## Ga3 Ge2 Mg6 Si1 in C2
PBEsol results
ρ: 3.764 g/cm3
mean nearest-neighbor separation: 2.607 angstrom
a-axis length: 8.888 angstrom
unit-cell parameter b: 9.634 angstrom
c-axis length: 5.675 angstrom
angle β between the conventional lattice vectors a and c: 106.4 °

## Cs1 H2 K4 Rb1 Te2 in I4/mmm
r2SCAN results
me*: 0.46 m0